Within HSE06, the Be–vacancy complex ($\mathrm{Be_{Al}}$–$\mathrm{V_{N}}$) in wurtzite aluminum nitride (charge +1, spin 1/2, about Cs symmetry, nucleus: Al with 3 N at 1.82 to 1.83 Å, 3.45 Å from the atom with the most spin) is found to have an e²qQ/h of ²⁷Al of 27.4 MHz, an EFG asymmetry parameter η of 0.04, a net spin within the atom's Voronoi cell of 0.146 electrons, an integrated s spin density inside the atomic PAW sphere of 0.001 electrons, an integrated p spin density inside the atomic PAW sphere of 0.015 electrons and a d contribution to the site's PAW-sphere spin magnetisation of 0.006 electrons.
An Ir interstitial in corundum (aluminium oxide) (charge 0, spin 1/2, about C1 symmetry, nucleus: Al with 6 O at 1.85 to 1.97 Å, 4.11 Å from the atom with the most spin) was studied in r²SCAN on HSE06 geometries (remark: this charge is never the stable one), where its e²qQ/h of ²⁷Al equals 1.81 MHz and its net spin within the atom's Voronoi cell equals 0.006 electrons.